| Crystal | Case | Theory | Remark | Isotropic ¹¹⁵In hyperfine coupling a [MHz] | Axial ¹¹⁵In hyperfine coupling b (A∥ = a + 2b) [MHz] |
|---|---|---|---|---|---|
| bixbyite diindium trioxide | Mg-for-In substitution paired with a Sn-for-In substitution, charge +1, spin 1/2, on the In site with 6 O at a mean 2.18 Å and the In site with 6 O at a mean 2.19 Å, about C1 symmetry, nucleus: In with 5 O at 2.09 to 2.19 Å, 2.6 Å from the atom with the most spin | HSE06 | the isotropic part lacks core polarization | -185 | 1.18 |